AcMn2Al2 (I4/mmm); r2SCAN; largest atomic moment: 3.98 μB; magnetisation: 0.00 T; size of the spin polarisation at Fermi level: 0.0 %; lead of parallel spins over the best other order: -137 meV per magnetic atom
LiCuMnS2 (Fdd2, No. 43), transition: Néel; r2SCAN fit to orders; Curie-Weiss temperature by the fit to orders: -543 K; magnon bandwidth by the fit to orders: 54 meV; magnon speed by the fit to orders: 21.3 km/s